Relaxed structures from a DFT study of these cases:
- a Si vacancy with added H near the interface of SiO2 on 4H-SiC(11-20)
- a Si vacancy near the interface of SiO2 on 4H-SiC(11-20)

They can include metastable forms and reference structures, such as a clean host or a free molecule. Learned potentials proposed many of the starting structures, and made any amorphous part.

A periodic cell (C80H5O57Si105, charge -1), relaxed in r2SCAN:
247
Lattice="10.6618 0 0 0 10.0772 0 0.455 0.5969 26.1351" pbc="T T T"
C 8.106 2.114 0.518
Si 2.808 0.154 0.618
C 2.829 2.077 0.579
C 6.421 9.519 0.614
Si 8.122 0.211 0.712
Si 4.574 5.188 0.718
C 4.555 7.077 0.658
C 10.052 7.221 0.737
Si 6.346 7.623 0.661
Si 1.023 2.632 0.764
Si 6.333 2.724 0.766
C 0.936 4.529 0.772
C 6.34 4.596 0.81
Si 9.923 5.351 0.781
C 1.089 9.513 0.752
Si 1.177 7.668 0.886
Si 9.023 2.729 2.135
Si 5.451 0.149 2.162
Si 0.129 0.171 2.223
Si 3.7 2.667 2.183
C 3.687 4.551 2.235
C 7.273 7.107 2.217
Si 9.05 7.77 2.233
C 3.677 9.616 2.192
C 9.017 9.658 2.225
C 5.464 2.037 2.253
C 0.123 2.055 2.256
C 9.03 4.62 2.262
Si 1.914 5.161 2.286
Si 7.251 5.223 2.305
Si 3.722 7.712 2.251
C 1.985 7.032 2.368
Si 2.804 0.166 3.749
C 2.796 2.058 3.734
C 8.136 2.087 3.714
C 6.36 9.615 3.722
Si 8.131 0.193 3.759
Si 1.014 2.679 3.793
Si 6.353 2.681 3.782
C 1.019 4.561 3.812
C 6.352 4.571 3.807
Si 4.58 5.198 3.782
Si 9.912 5.211 3.804
C 4.614 7.098 3.772
C 9.918 7.114 3.78
Si 1.039 7.718 3.824
Si 6.383 7.731 3.766
C 1.03 9.608 3.76
Si 0.136 0.167 5.311
Si 5.467 0.165 5.288
C 0.13 2.058 5.32
C 5.466 2.059 5.31
Si 3.687 2.682 5.293
Si 9.018 2.692 5.293
C 3.69 4.573 5.311
C 9.021 4.579 5.323
Si 1.915 5.202 5.34
Si 7.245 5.206 5.337
C 1.925 7.098 5.345
C 7.256 7.103 5.307
Si 3.703 7.723 5.312
Si 9.027 7.732 5.32
C 3.691 9.612 5.289
C 9.016 9.623 5.297
Si 2.801 0.167 6.841
Si 8.131 0.17 6.845
C 2.796 2.062 6.829
C 8.128 2.064 6.831
C 4.588 7.1 6.841
Si 6.364 7.725 6.85
C 1.022 9.615 6.848
C 6.354 9.613 6.83
Si 1.018 2.686 6.866
Si 6.35 2.685 6.858
C 1.025 4.574 6.866
C 6.356 4.574 6.861
Si 4.58 5.204 6.856
Si 9.912 5.206 6.862
C 9.918 7.103 6.852
Si 1.032 7.726 6.874
C 5.458 2.061 8.389
C 10.79 2.066 8.402
Si 3.68 2.687 8.38
Si 9.013 2.687 8.389
C 3.688 4.575 8.382
C 9.025 4.575 8.381
Si 1.914 5.207 8.41
Si 7.251 5.204 8.402
C 1.921 7.105 8.399
C 7.255 7.101 8.381
Si 3.698 7.725 8.383
Si 9.03 7.723 8.398
C 3.686 9.614 8.376
C 9.018 9.611 8.379
Si 5.463 10.244 8.384
Si 10.793 10.25 8.398
C 8.115 2.045 9.912
C 2.787 2.062 9.903
Si 6.344 2.687 9.941
C 1.031 4.581 9.942
C 6.356 4.574 9.925
Si 4.59 5.205 9.922
Si 9.915 5.199 9.933
C 4.598 7.099 9.899
C 9.928 7.096 9.926
Si 1.035 7.734 9.943
Si 6.372 7.723 9.927
C 1.013 9.626 9.933
C 6.346 9.612 9.92
Si 2.792 10.248 9.925
Si 8.123 10.235 9.925
Si 1.012 2.696 9.96
Si 3.669 2.695 11.44
C 8.971 4.531 11.381
C 3.713 4.572 11.445
Si 3.712 7.721 11.437
C 5.445 2.071 11.48
C 10.769 2.09 11.513
Si 8.987 2.675 11.461
Si 1.932 5.234 11.482
Si 7.239 5.197 11.482
C 1.945 7.121 11.455
C 7.28 7.098 11.453
Si 9.059 7.7 11.481
C 3.682 9.612 11.456
C 9.01 9.614 11.464
Si 5.446 10.259 11.465
Si 10.784 10.263 11.49
H 9.472 4.861 12.3
C 2.733 2.05 12.916
C 4.649 7.046 12.91
C 8.081 2.05 12.999
Si 6.332 2.702 13.046
C 6.363 4.579 13.035
Si 4.591 5.163 13.015
C 9.984 7.233 13.048
Si 1.092 7.717 13.028
Si 6.389 7.743 12.972
C 1.003 9.625 13.018
C 6.304 9.636 12.995
Si 2.766 10.248 12.995
Si 8.085 10.233 13.004
Si 0.999 2.787 13.068
C 1.277 4.631 13.05
Si 3.563 2.617 14.442
Si 8.96 2.797 14.446
Si 3.861 7.7 14.409
Si 7.288 5.304 14.538
C 7.253 7.18 14.52
C 3.724 9.545 14.485
C 8.986 9.563 14.479
Si 10.689 10.241 14.514
C 5.355 2.057 14.573
C 10.712 2.067 14.576
C 3.727 4.512 14.606
C 8.93 4.612 14.583
Si 1.989 5.349 14.597
C 2.09 7.231 14.55
Si 9.023 7.678 14.565
Si 5.452 10.241 14.591
H 8.492 9.948 15.381
H 2.875 2.096 15.639
O 0.942 5.077 15.802
O 4.742 7.302 15.76
O 3.057 9.514 15.809
O 5.504 2.727 15.876
O 6.357 5.108 15.896
Si 9.983 5.312 15.875
O 9.7 6.944 15.9
O 0.56 9.497 15.873
O 6.194 9.487 15.854
O 8.483 2.296 15.979
O 0.363 2.439 15.981
Si 4.969 4.306 15.998
Si 6.288 7.834 15.978
Si 1.783 8.437 15.957
Si 9.709 2.817 16.933
O 9.661 4.425 17.243
O 4.306 4.588 17.443
O 1.674 7.643 17.355
O 6.92 7.515 17.45
O 9.723 2.057 18.339
Si 7.156 8.15 18.923
Si 4.543 4.25 18.987
Si 1.738 7.793 18.95
O 8.607 8.889 18.988
O 3.327 7.988 19.244
O 5.853 9.095 19.173
O 4.082 2.746 19.288
O 6.107 4.354 19.364
O 0.645 8.924 19.375
O 3.627 10.389 19.659
O 1.39 6.474 19.838
Si 9.323 2.116 19.891
O 3.702 5.236 19.93
Si 4.399 9.014 19.87
Si 9.842 9.219 20.005
O 7.766 2.462 20.116
Si 3.304 1.74 20.249
O 1.727 2.064 20.238
O 7.183 7.11 20.161
O 9.691 0.67 20.478
Si 6.882 3.702 20.627
O 10.151 3.208 20.747
Si 2.44 5.702 20.809
Si 0.975 3.001 21.317
O 7.748 4.87 21.317
O 9.729 8.403 21.391
O 4.611 8.645 21.431
O 1.686 4.44 21.465
Si 7.175 6.35 21.585
O 5.831 3.237 21.746
O 3.723 1.787 21.808
O 3.018 6.617 22.023
O 5.658 6.34 22.169
Si 4.415 7.358 22.388
Si 5.013 2.211 22.662
O 8.111 6.995 22.739
O 1.012 2.289 22.786
Si 8.99 8.346 22.816
O 5.905 0.921 22.987
O 7.994 9.572 23.135
Si 7.196 0.659 23.922
O 8.085 2.021 23.927
O 4.42 7.877 23.916
O 4.552 2.909 24.033
O 10.134 8.271 23.968
O 10.048 3.77 24.051
Si 0.865 3.124 24.161
O 2.232 4.01 24.339
O 7.598 4.557 24.432
Si 8.65 3.299 24.745
Si 3.647 3.662 25.12
Si 3.968 8.344 25.381
Si 10.306 8.974 25.406
O 6.479 10.47 25.381
O 4.321 5.094 25.53
Si 7.771 5.792 25.501
O 7.451 7.416 25.463
O 0.974 9.949 25.523
O 3.876 9.984 25.478
O 9.154 10.111 25.525
O 0.765 2.444 25.633
H 6.02 2.883 25.736
O 9.381 5.652 25.676
O 2.478 7.739 25.703
H 1.917 5.524 26.037

A periodic cell (C80H5O57Si105, net moment 1 μB), relaxed in r2SCAN:
247
Lattice="10.6618 0 0 0 10.0772 0 0.455 0.5969 26.1351" pbc="T T T"
C 8.101 2.118 0.517
Si 2.802 0.161 0.617
C 2.821 2.083 0.582
C 6.416 9.523 0.611
Si 8.117 0.216 0.708
Si 4.569 5.193 0.714
C 4.549 7.082 0.657
C 10.047 7.226 0.736
Si 6.34 7.628 0.657
Si 1.017 2.638 0.765
Si 6.327 2.729 0.763
C 0.93 4.535 0.773
C 6.334 4.601 0.809
Si 9.918 5.357 0.777
C 1.084 9.518 0.752
Si 1.172 7.674 0.884
Si 9.017 2.734 2.131
Si 0.123 0.176 2.22
Si 5.445 0.154 2.157
Si 3.694 2.673 2.181
C 3.682 4.557 2.235
C 7.267 7.112 2.216
Si 3.716 7.717 2.247
Si 9.043 7.776 2.228
C 3.672 9.621 2.192
C 9.011 9.663 2.224
C 5.459 2.043 2.253
C 0.116 2.06 2.258
C 9.024 4.625 2.261
Si 1.908 5.167 2.283
Si 7.246 5.228 2.301
C 1.98 7.038 2.368
Si 2.798 0.172 3.745
C 2.791 2.064 3.737
C 8.13 2.092 3.715
C 6.354 9.62 3.721
Si 8.125 0.199 3.754
Si 1.009 2.685 3.791
Si 6.348 2.686 3.778
C 1.014 4.566 3.814
C 6.346 4.577 3.807
Si 4.574 5.204 3.777
Si 9.907 5.217 3.799
C 4.608 7.104 3.772
C 9.912 7.119 3.778
Si 1.033 7.724 3.82
Si 6.376 7.736 3.76
C 1.024 9.614 3.761
Si 0.13 0.172 5.306
Si 5.461 0.171 5.282
C 0.125 2.063 5.323
C 5.46 2.064 5.312
Si 3.681 2.687 5.29
Si 9.013 2.697 5.288
C 3.684 4.577 5.313
C 9.015 4.584 5.323
Si 1.91 5.207 5.336
Si 7.239 5.212 5.331
C 1.919 7.103 5.345
C 7.25 7.108 5.306
Si 3.697 7.728 5.306
Si 9.021 7.738 5.311
C 3.686 9.617 5.29
C 9.01 9.629 5.295
Si 2.795 0.171 6.835
Si 8.125 0.176 6.837
C 2.792 2.066 6.832
C 8.123 2.07 6.834
C 4.582 7.104 6.841
C 9.912 7.11 6.848
Si 6.356 7.731 6.841
C 1.017 9.62 6.849
C 6.348 9.619 6.829
Si 1.014 2.69 6.862
Si 6.346 2.69 6.853
C 1.019 4.579 6.869
C 6.349 4.579 6.862
Si 4.574 5.209 6.851
Si 9.908 5.214 6.852
Si 1.026 7.732 6.867
C 5.454 2.066 8.392
C 10.786 2.07 8.408
Si 3.676 2.688 8.376
Si 9.01 2.694 8.383
C 3.68 4.577 8.386
C 9.019 4.582 8.38
Si 1.908 5.212 8.404
Si 7.242 5.211 8.394
C 1.915 7.108 8.4
C 7.248 7.106 8.379
Si 3.691 7.729 8.376
Si 9.023 7.731 8.383
C 3.68 9.617 8.377
C 9.012 9.618 8.376
Si 5.457 10.248 8.376
Si 10.788 10.253 8.392
C 2.784 2.063 9.909
C 8.112 2.055 9.915
Si 6.338 2.689 9.937
C 6.339 4.577 9.923
Si 4.573 5.208 9.92
Si 9.922 5.221 9.923
C 4.587 7.1 9.899
C 9.923 7.108 9.916
Si 1.031 7.737 9.935
Si 6.361 7.729 9.913
C 1.011 9.627 9.935
C 6.34 9.617 9.918
Si 2.79 10.247 9.921
Si 8.117 10.242 9.913
Si 1.01 2.694 9.958
C 1.026 4.582 9.951
C 8.91 4.51 11.287
Si 3.666 2.685 11.442
C 7.271 7.107 11.445
Si 3.708 7.716 11.432
C 5.443 2.069 11.485
C 10.773 2.085 11.523
Si 8.996 2.671 11.468
C 3.702 4.567 11.462
Si 1.927 5.227 11.476
Si 7.222 5.217 11.469
C 1.935 7.111 11.46
Si 9.044 7.722 11.45
C 3.678 9.606 11.459
C 9.002 9.623 11.453
Si 5.442 10.254 11.46
Si 10.782 10.256 11.484
C 2.742 2.034 12.928
C 4.649 7.04 12.908
C 8.08 2.04 12.998
Si 6.33 2.69 13.044
C 6.371 4.574 13.029
Si 4.596 5.161 13.016
C 9.964 7.291 13.013
Si 1.101 7.728 13.024
Si 6.383 7.742 12.961
C 1.004 9.621 13.021
C 6.303 9.63 12.994
Si 2.772 10.233 12.999
Si 8.081 10.223 12.992
Si 1.011 2.725 13.082
C 1.307 4.574 13.087
H 9.422 4.949 13.554
Si 8.968 2.722 14.446
Si 3.866 7.686 14.412
Si 3.574 2.601 14.454
C 9.006 4.59 14.503
Si 7.276 5.301 14.511
C 7.257 7.161 14.511
C 3.726 9.527 14.494
C 8.98 9.566 14.482
Si 10.696 10.214 14.523
C 5.362 2.04 14.579
C 10.715 2.034 14.598
C 3.756 4.502 14.618
Si 2.031 5.337 14.641
C 2.09 7.212 14.553
Si 9.014 7.7 14.556
Si 5.453 10.224 14.591
H 8.486 9.95 15.383
H 2.873 2.092 15.649
O 0.971 5.053 15.837
O 4.761 7.266 15.751
O 3.061 9.491 15.818
O 6.204 9.467 15.848
O 5.492 2.687 15.895
O 6.446 5.011 15.889
Si 10.025 5.306 15.894
O 9.71 6.918 15.859
O 0.559 9.463 15.877
O 8.444 2.329 15.97
O 0.331 2.425 16.003
Si 5.008 4.277 16.015
Si 6.297 7.82 15.986
Si 1.79 8.414 15.974
Si 9.673 2.805 16.948
O 9.595 4.426 17.205
O 4.36 4.607 17.445
O 6.946 7.483 17.439
O 1.667 7.606 17.357
O 9.667 2.069 18.351
Si 7.172 8.118 18.927
Si 4.559 4.268 19.004
Si 1.739 7.784 18.958
O 8.616 8.867 18.979
O 3.32 8.018 19.226
O 5.865 9.054 19.154
O 4.009 2.798 19.295
O 6.127 4.311 19.368
O 0.642 8.912 19.363
O 3.706 10.418 19.625
O 1.404 6.462 19.842
Si 9.314 2.106 19.924
O 3.754 5.307 19.916
Si 4.413 9.014 19.861
Si 9.844 9.202 20.007
Si 3.3 1.733 20.249
O 1.71 1.989 20.249
O 7.762 2.434 20.178
O 7.201 7.075 20.156
O 9.698 0.655 20.472
O 10.168 3.204 20.741
Si 6.877 3.686 20.662
Si 2.468 5.696 20.807
Si 0.992 2.972 21.313
O 7.746 4.854 21.341
O 1.749 4.394 21.415
O 9.729 8.389 21.39
O 4.607 8.641 21.421
Si 7.18 6.34 21.598
O 3.715 1.772 21.808
O 5.799 3.245 21.759
O 3.02 6.61 22.031
O 5.66 6.345 22.171
Si 4.416 7.36 22.391
Si 4.998 2.2 22.672
O 8.114 6.992 22.744
O 1.012 2.289 22.792
Si 8.992 8.345 22.82
O 5.903 0.917 22.982
O 7.996 9.574 23.128
Si 7.195 0.658 23.918
O 8.078 2.025 23.924
O 4.419 7.888 23.914
O 4.534 2.892 24.043
O 10.042 3.772 24.046
O 10.137 8.275 23.967
Si 0.858 3.128 24.163
O 2.223 4.018 24.339
O 7.591 4.561 24.43
Si 8.643 3.303 24.741
Si 3.638 3.666 25.122
Si 3.963 8.352 25.379
Si 10.303 8.98 25.404
O 6.476 10.47 25.376
O 4.316 5.096 25.528
Si 7.766 5.796 25.499
O 7.447 7.421 25.461
O 0.969 9.956 25.524
O 3.872 9.991 25.479
O 9.149 10.116 25.522
O 0.757 2.45 25.636
H 6.013 2.884 25.735
O 9.376 5.654 25.674
O 2.474 7.744 25.702
H 1.913 5.529 26.038

A periodic cell (C80H5O57Si105, net moment 1 μB), relaxed in r2SCAN:
247
Lattice="10.6618 0 0 0 10.0772 0 0.455 0.5969 26.1351" pbc="T T T"
C 8.103 2.115 0.518
Si 2.804 0.156 0.618
C 2.824 2.079 0.582
C 6.418 9.52 0.611
Si 8.119 0.212 0.709
Si 4.571 5.189 0.716
C 4.551 7.078 0.658
C 10.049 7.222 0.736
Si 6.343 7.625 0.658
Si 1.019 2.634 0.764
Si 6.329 2.725 0.764
C 0.932 4.53 0.774
C 6.336 4.597 0.81
Si 9.92 5.353 0.779
C 1.086 9.514 0.753
Si 1.174 7.67 0.885
Si 9.02 2.73 2.133
Si 0.125 0.172 2.221
Si 5.448 0.15 2.158
Si 3.697 2.669 2.182
C 3.684 4.553 2.236
C 7.269 7.108 2.217
Si 3.718 7.713 2.248
Si 9.046 7.771 2.23
C 3.674 9.617 2.192
C 9.013 9.659 2.225
C 5.461 2.039 2.253
C 0.119 2.056 2.258
C 9.026 4.621 2.263
Si 1.911 5.162 2.284
Si 7.248 5.224 2.303
C 1.982 7.033 2.369
Si 2.8 0.167 3.745
C 2.794 2.059 3.737
C 8.133 2.088 3.716
C 6.356 9.616 3.722
Si 8.127 0.195 3.755
Si 1.012 2.68 3.791
Si 6.351 2.682 3.779
C 1.016 4.561 3.815
C 6.349 4.572 3.809
Si 4.577 5.199 3.779
Si 9.91 5.213 3.802
C 4.611 7.099 3.773
C 9.914 7.115 3.781
Si 1.035 7.719 3.821
Si 6.379 7.732 3.762
C 1.027 9.609 3.762
Si 0.133 0.167 5.307
Si 5.464 0.166 5.283
C 0.128 2.058 5.324
C 5.463 2.059 5.313
Si 3.684 2.683 5.29
Si 9.016 2.692 5.289
C 3.687 4.573 5.315
C 9.018 4.579 5.328
Si 1.913 5.202 5.337
Si 7.241 5.207 5.333
C 1.921 7.098 5.347
C 7.252 7.104 5.308
Si 3.699 7.723 5.308
Si 9.023 7.733 5.315
C 3.688 9.612 5.29
C 9.013 9.624 5.297
Si 2.798 0.167 6.836
Si 8.128 0.171 6.839
C 2.795 2.061 6.832
C 8.127 2.066 6.834
C 4.584 7.1 6.843
Si 6.359 7.727 6.843
C 1.02 9.615 6.85
C 6.351 9.615 6.831
Si 1.017 2.685 6.862
Si 6.349 2.686 6.854
C 1.022 4.574 6.871
C 6.353 4.575 6.865
Si 4.577 5.205 6.853
Si 9.911 5.209 6.859
C 9.914 7.104 6.853
Si 1.028 7.727 6.87
C 5.457 2.062 8.392
C 10.789 2.065 8.407
Si 3.679 2.685 8.376
Si 9.014 2.688 8.384
C 3.684 4.573 8.388
C 9.022 4.577 8.391
Si 1.911 5.207 8.407
Si 7.246 5.207 8.398
C 1.917 7.103 8.403
C 7.25 7.102 8.382
Si 3.693 7.725 8.378
Si 9.025 7.725 8.389
C 3.683 9.613 8.377
C 9.016 9.613 8.379
Si 5.459 10.245 8.377
Si 10.791 10.248 8.393
C 8.115 2.049 9.912
C 2.788 2.059 9.908
Si 6.344 2.687 9.937
C 6.346 4.576 9.927
Si 4.578 5.204 9.923
Si 9.927 5.215 9.937
C 4.588 7.097 9.902
C 9.924 7.103 9.928
Si 1.033 7.731 9.94
Si 6.362 7.726 9.916
C 1.013 9.622 9.936
C 6.342 9.614 9.919
Si 2.792 10.243 9.92
Si 8.12 10.237 9.915
Si 1.013 2.69 9.956
C 1.032 4.577 9.954
C 8.913 4.5 11.312
Si 3.673 2.682 11.439
Si 3.706 7.715 11.434
C 5.448 2.069 11.484
C 10.777 2.081 11.521
Si 8.999 2.664 11.463
C 3.705 4.564 11.461
Si 1.943 5.213 11.482
Si 7.226 5.215 11.477
C 1.933 7.105 11.466
C 7.271 7.106 11.45
Si 9.042 7.723 11.462
C 3.679 9.604 11.459
C 9.004 9.623 11.458
Si 5.444 10.254 11.459
Si 10.783 10.256 11.483
C 2.748 2.034 12.923
C 4.649 7.041 12.91
C 8.08 2.042 12.988
Si 6.331 2.693 13.043
C 6.366 4.577 13.028
Si 4.594 5.163 13.012
C 9.951 7.304 13.039
Si 1.097 7.737 13.028
Si 6.381 7.75 12.962
C 1.003 9.626 13.021
C 6.303 9.636 12.995
Si 2.774 10.236 12.997
Si 8.081 10.228 12.994
Si 1.032 2.728 13.07
C 1.193 4.606 13.076
H 10.829 4.996 13.089
Si 3.576 2.598 14.45
Si 8.986 2.733 14.412
Si 3.863 7.691 14.41
Si 7.26 5.325 14.501
C 2.089 7.213 14.549
C 7.25 7.179 14.516
C 3.726 9.531 14.491
C 8.975 9.588 14.495
Si 10.696 10.223 14.523
C 5.365 2.045 14.577
C 10.727 2.045 14.585
C 3.747 4.5 14.61
C 8.961 4.59 14.573
Si 2.034 5.33 14.619
Si 9.005 7.725 14.566
Si 5.452 10.23 14.592
H 8.483 9.989 15.39
H 2.878 2.086 15.645
O 0.977 5.068 15.826
O 4.751 7.273 15.754
O 3.06 9.494 15.816
O 8.45 2.362 15.944
O 5.494 2.697 15.89
O 6.423 5.036 15.878
Si 10.041 5.349 15.89
O 9.712 6.952 15.872
O 0.562 9.471 15.875
O 6.196 9.476 15.854
O 0.337 2.446 15.99
Si 4.995 4.284 16.008
Si 6.286 7.829 15.991
Si 1.789 8.416 15.972
Si 9.679 2.833 16.929
O 9.602 4.455 17.193
O 4.35 4.605 17.442
O 6.935 7.491 17.443
O 1.668 7.609 17.356
O 9.663 2.098 18.333
Si 7.165 8.128 18.928
Si 4.555 4.26 18.999
Si 1.74 7.784 18.957
O 8.614 8.871 18.976
O 3.324 8.006 19.228
O 5.859 9.069 19.156
O 4.036 2.776 19.282
O 6.122 4.326 19.367
O 0.643 8.914 19.36
O 3.675 10.405 19.635
O 1.399 6.464 19.841
Si 9.312 2.119 19.907
O 3.734 5.28 19.918
Si 4.408 9.014 19.864
Si 9.844 9.208 20
Si 3.302 1.736 20.246
O 1.716 2.02 20.24
O 7.76 2.443 20.162
O 7.194 7.087 20.158
O 9.702 0.666 20.448
O 10.163 3.21 20.735
Si 6.877 3.693 20.655
Si 2.459 5.697 20.81
Si 0.985 2.983 21.313
O 7.749 4.861 21.332
O 1.726 4.41 21.435
O 9.729 8.405 21.388
O 4.61 8.64 21.422
Si 7.18 6.344 21.595
O 3.718 1.78 21.804
O 5.806 3.248 21.758
O 3.022 6.613 22.027
O 5.662 6.343 22.171
Si 4.418 7.359 22.39
Si 5.001 2.204 22.669
O 8.117 6.996 22.739
O 1.008 2.287 22.787
Si 8.993 8.35 22.818
O 5.903 0.919 22.98
O 7.996 9.576 23.128
Si 7.194 0.659 23.918
O 8.079 2.024 23.925
O 4.42 7.885 23.914
O 4.538 2.894 24.042
O 10.044 3.77 24.047
O 10.139 8.275 23.965
Si 0.859 3.124 24.162
O 2.225 4.012 24.338
O 7.593 4.559 24.431
Si 8.645 3.301 24.742
Si 3.64 3.663 25.122
Si 3.965 8.348 25.38
Si 10.305 8.977 25.404
O 6.477 10.469 25.377
O 4.317 5.093 25.529
Si 7.768 5.793 25.5
O 7.449 7.417 25.462
O 0.972 9.952 25.525
O 3.874 9.987 25.479
O 9.152 10.112 25.523
O 0.759 2.446 25.635
H 6.015 2.881 25.736
O 9.378 5.65 25.677
O 2.476 7.74 25.702
H 1.914 5.524 26.039

A periodic cell (C80H5O57Si105, charge +1), relaxed in r2SCAN:
247
Lattice="10.6618 0 0 0 10.0772 0 0.455 0.5969 26.1351" pbc="T T T"
C 8.106 2.12 0.516
Si 2.806 0.163 0.612
C 2.827 2.085 0.58
C 6.42 9.526 0.607
Si 8.121 0.219 0.703
Si 4.574 5.196 0.709
C 4.554 7.085 0.655
C 10.052 7.228 0.735
Si 6.345 7.631 0.652
C 1.088 9.521 0.749
Si 1.023 2.641 0.761
Si 6.333 2.731 0.759
C 0.935 4.537 0.771
C 6.339 4.603 0.807
Si 9.924 5.36 0.773
Si 1.177 7.677 0.879
Si 9.024 2.736 2.125
Si 0.128 0.18 2.214
Si 5.45 0.158 2.151
Si 3.7 2.676 2.175
C 3.687 4.559 2.234
C 7.272 7.116 2.215
Si 3.721 7.72 2.241
Si 9.048 7.779 2.222
C 3.676 9.624 2.19
C 9.016 9.666 2.222
C 5.465 2.046 2.252
C 0.122 2.064 2.257
C 9.029 4.627 2.262
Si 1.914 5.171 2.277
Si 7.251 5.232 2.296
C 1.985 7.041 2.366
Si 2.803 0.175 3.738
Si 8.129 0.203 3.748
C 2.797 2.067 3.736
C 8.136 2.095 3.716
C 6.359 9.624 3.72
Si 1.015 2.688 3.785
Si 6.354 2.69 3.773
C 1.019 4.569 3.812
C 6.351 4.58 3.808
Si 4.58 5.207 3.771
Si 9.914 5.222 3.793
C 4.613 7.107 3.771
C 9.917 7.122 3.778
Si 1.038 7.728 3.813
Si 6.381 7.74 3.754
C 1.029 9.617 3.759
Si 0.135 0.175 5.298
Si 5.466 0.174 5.275
C 0.131 2.066 5.323
C 5.466 2.067 5.313
Si 3.687 2.691 5.284
Si 9.02 2.7 5.282
C 3.69 4.58 5.314
C 9.02 4.586 5.326
Si 1.917 5.212 5.326
Si 7.244 5.217 5.325
C 1.924 7.107 5.344
C 7.255 7.112 5.307
Si 3.702 7.732 5.299
Si 9.025 7.742 5.304
C 3.69 9.62 5.289
C 9.015 9.633 5.295
Si 2.801 0.175 6.828
Si 8.128 0.179 6.83
C 2.797 2.069 6.832
C 8.128 2.073 6.835
Si 6.351 2.694 6.848
Si 4.58 5.215 6.845
Si 9.92 5.222 6.845
C 4.586 7.108 6.841
C 9.917 7.114 6.848
Si 6.36 7.735 6.835
C 1.022 9.624 6.848
C 6.352 9.623 6.83
Si 1.02 2.693 6.854
C 1.026 4.582 6.866
C 6.355 4.583 6.865
Si 1.032 7.737 6.859
C 5.459 2.07 8.394
C 10.789 2.072 8.406
Si 3.68 2.691 8.37
Si 9.016 2.694 8.377
C 3.691 4.58 8.388
C 9.019 4.581 8.382
Si 1.917 5.217 8.392
Si 7.246 5.219 8.39
C 1.921 7.111 8.398
C 7.252 7.111 8.381
Si 3.697 7.734 8.369
Si 9.026 7.736 8.374
C 3.685 9.621 8.377
C 9.015 9.624 8.376
Si 5.461 10.251 8.37
Si 10.793 10.256 8.383
C 2.785 2.065 9.907
C 8.113 2.061 9.916
Si 1.013 2.693 9.947
Si 6.337 2.69 9.939
C 1.032 4.582 9.94
C 6.352 4.577 9.932
Si 4.573 5.218 9.92
Si 9.937 5.232 9.916
C 4.592 7.106 9.901
C 9.927 7.113 9.912
Si 1.037 7.744 9.925
Si 6.366 7.735 9.91
C 1.013 9.63 9.933
C 6.342 9.623 9.92
Si 2.793 10.249 9.914
Si 8.119 10.239 9.909
C 8.919 4.513 11.273
Si 3.66 2.684 11.437
C 7.273 7.114 11.45
Si 3.715 7.721 11.432
Si 9.049 7.717 11.444
C 5.44 2.072 11.489
C 10.774 2.082 11.519
Si 9.001 2.668 11.48
C 3.7 4.566 11.469
Si 1.919 5.239 11.456
Si 7.228 5.232 11.49
C 1.941 7.116 11.456
C 3.678 9.61 11.46
C 9.004 9.625 11.456
Si 5.442 10.256 11.461
Si 10.783 10.252 11.476
C 2.735 2.037 12.929
C 4.648 7.044 12.913
C 8.074 2.039 13.005
Si 6.322 2.692 13.046
C 6.367 4.575 13.036
Si 4.59 5.166 13.021
C 9.977 7.284 13.005
Si 1.11 7.718 13.022
Si 6.383 7.746 12.969
C 0.995 9.62 13.021
C 6.299 9.633 12.998
Si 2.771 10.228 13
Si 8.076 10.218 12.991
Si 0.989 2.722 13.079
C 1.305 4.576 13.063
H 9.389 4.933 13.593
Si 3.866 7.689 14.419
Si 3.564 2.601 14.46
Si 8.949 2.712 14.47
C 8.974 4.575 14.534
Si 7.255 5.298 14.536
C 7.254 7.159 14.519
C 3.718 9.532 14.5
C 8.983 9.551 14.47
Si 10.694 10.208 14.527
C 5.353 2.045 14.583
C 10.704 2.034 14.605
C 3.737 4.502 14.609
Si 2.015 5.349 14.646
C 2.086 7.217 14.557
Si 9.016 7.672 14.56
Si 5.451 10.227 14.598
H 8.477 9.897 15.382
H 2.859 2.095 15.652
O 0.954 5.036 15.824
O 4.759 7.273 15.755
O 3.056 9.494 15.819
O 6.203 9.472 15.848
O 5.476 2.693 15.894
O 6.409 5.022 15.901
Si 10.009 5.289 15.916
O 9.71 6.904 15.863
O 0.554 9.461 15.878
O 8.443 2.3 15.99
O 0.329 2.414 16.001
Si 4.977 4.28 16.035
Si 6.296 7.825 16.003
Si 1.786 8.415 15.992
Si 9.675 2.781 16.97
O 9.596 4.404 17.222
O 6.949 7.485 17.444
O 1.66 7.599 17.362
O 4.32 4.603 17.453
O 9.691 2.042 18.364
Si 7.166 8.123 18.941
Si 4.54 4.26 19.017
Si 1.733 7.781 18.971
O 8.612 8.868 18.981
O 5.854 9.056 19.144
O 3.317 8.011 19.221
O 4.005 2.783 19.29
O 6.113 4.313 19.355
O 0.634 8.911 19.36
O 3.686 10.408 19.629
O 1.395 6.459 19.849
Si 9.311 2.096 19.937
O 3.736 5.294 19.929
Si 4.406 9.011 19.864
Si 9.838 9.196 20.016
O 7.757 2.439 20.147
O 7.191 7.081 20.164
Si 3.292 1.727 20.255
O 1.704 1.996 20.25
O 9.685 0.646 20.491
Si 6.872 3.686 20.646
O 10.158 3.196 20.753
Si 2.454 5.693 20.823
Si 0.984 2.969 21.323
O 7.741 4.853 21.327
O 1.729 4.396 21.432
O 9.725 8.372 21.391
O 4.608 8.632 21.418
Si 7.174 6.334 21.602
O 5.798 3.238 21.743
O 3.711 1.77 21.811
O 3.012 6.612 22.038
O 5.653 6.334 22.172
Si 4.414 7.355 22.392
Si 5 2.199 22.667
O 1.011 2.278 22.797
O 8.108 6.985 22.75
Si 8.989 8.336 22.822
O 5.906 0.916 22.977
O 7.997 9.569 23.129
Si 7.197 0.657 23.913
O 8.082 2.023 23.922
O 4.425 7.888 23.913
O 4.544 2.896 24.039
O 10.047 3.774 24.046
O 10.138 8.269 23.967
Si 0.86 3.124 24.164
O 2.227 4.013 24.34
O 7.593 4.561 24.429
Si 8.647 3.303 24.734
Si 3.644 3.667 25.116
Si 3.968 8.354 25.375
Si 10.307 8.981 25.399
O 6.479 10.473 25.375
O 4.32 5.097 25.527
Si 7.771 5.798 25.494
O 7.452 7.423 25.46
O 0.975 9.955 25.522
O 3.877 9.993 25.477
O 9.155 10.117 25.521
O 0.758 2.45 25.639
H 6.016 2.882 25.735
O 9.38 5.654 25.675
O 2.479 7.745 25.701
H 1.916 5.531 26.035
